* tetragonal AgCu4Al2 (space group I4/mmm), (100) slab, 7.5 Å film: PBEsol specific surface energy 1.71 J/m2
* Ca6SeTe5 (space group C2/m), (010) surface, 19.8 Å film: HSE06 calculated bandgap energy 2.12 eV
* monoclinic Hf4TiVN4 (space group Cm): PBEsol speed of sound (longitudinal, polycrystalline) 5.903 km s⁻¹, shear sound speed (polycrystalline) 3.403 km s⁻¹, Debye temperature (elastic) 484.0 K
* monoclinic Li2RaGeTe3Se (space group Cm): PET-MAD-S 1.6 (machine-learned potential) heat of formation -1.03 eV per atom
* Ti5Co3 (space group P4/mmm), W substituting for Ti (site 1 of 3), 1 in 20: PBEsol (remark: doubtful) net spin magnetization integrated over the cell 3.675 Bohr magnetons
* Pd3Ni5 (space group R-3m): MACE-MPA-0 (machine-learned potential) K_0 189 GPa
* IrSn4 (space group P4/nbm): HSEsol density of states N(E) averaged over approximately E_F ± 0.2 eV 0.272 states/eV per atom
* tetragonal CdSiP2 (space group I-42d): vdW-DF2 m_e* 0.10 mₑ
* tetragonal Cs2MgMnCl6 (space group I4/mmm), Te-on-Cl substitution, 1 in 18: AM05 (remark: doubtful: the moment doesn't fit the electron count, so bands are partly filled on this k-mesh) net spin magnetization integrated over the cell 15.33 Bohr magnetons, largest local magnetic moment (spin contribution) 4.601 Bohr magnetons
* YAlCO (space group P63mc), As substituting for C, 1 in 8: r²SCAN+D3(BJ)-ATM ΔE_sub 0.38 eV
* tetragonal Cs4ZnCd3As4 (space group I-42m): M06-2X calculated bandgap energy 3.00 eV
* rhombohedral Y3Sc4InN8 (space group R3m), neutral missing Sc atom (site 3 of 4), 48-atom cell: r2SCAN (remark: doubtful: the moment doesn't fit the electron count, so bands are partly filled on this k-mesh) net spin magnetization integrated over the cell 2.125 Bohr magnetons, largest local magnetic moment (spin contribution) 0.373 Bohr magnetons
* tetragonal V8Ir (space group I4/mmm): SevenNet-l3i5 (machine-learned potential) single-crystal elastic constant C44 64.20 GPa, ν_VRH 0.381, speed of sound (longitudinal, polycrystalline) 5.599 km s⁻¹, shear sound speed (polycrystalline) 2.453 km s⁻¹, Debye temperature (elastic) 343.4 K
* monoclinic NiAuZn3 (space group P21/m), (010) slab, 5.5 Å film: r2SCAN work function φ 4.46 eV
* orthorhombic Nd2Ni2Al (space group Immm): SevenNet-0 (machine-learned potential) heat of formation -0.47 eV per atom
* cubic InTe (space group Fm-3m), Ca-on-In substitution, 1 in 16: r2SCAN unit-cell parameter a 6.249 angstrom, ⟨d⟩ from the doped site to its 6 NNs 3.134 angstrom, volume change per atom 0.885 %
* perovskite LiNiH3, F-on-H substitution, 1 in 24: LDA density of states N(E) averaged over approximately E_F ± 0.4 eV 0.153 states/eV per atom
* tetragonal ScFeC2 (space group P4/nmm): PBEsol+DMFT calculated bandgap energy 0.00 eV
* monoclinic Sc3PdAg3O8 (space group C2/m), Hg-on-Ag substitution (site 2 of 2), 1 in 6: HSE06 calculated largest energy gap near the Fermi level 1.024 eV, calculated energy gap between occupied and unoccupied states 0.000 eV, net spin magnetization integrated over the cell 1 Bohr magnetons, largest local magnetic moment (spin contribution) 0.353 Bohr magnetons
* rhombohedral BaPdAg2In4 (space group R-3m), Fe-on-Pd substitution, 1 in 4: BEEF-vdW (remark: doubtful: it includes the strain energy of another functional's geometry) ΔE_sub 1.64 eV
* Ni4CuRhAl8 (space group Cmmm): BEEF-vdW (remark: doubtful: it includes the strain energy of another functional's geometry) heat of formation -0.17 eV per atom
* rhombohedral BeZn3Se4 (space group R3m), (11-20) slab, 9.7 Å film: WC calculated E_g (direct) 1.993 eV
* monoclinic PbCdOCl2 (space group P21/c), (010) slab, 18.1 Å film: r²SCAN+rVV10 specific surface energy 0.35 J/m2
* SO3 (space group P21/c), Sb substituting for S, 12.5% Sb: r²SCAN+D3(BJ)-ATM net spin magnetization integrated over the cell 1 Bohr magnetons, largest local magnetic moment (spin contribution) 0.805 Bohr magnetons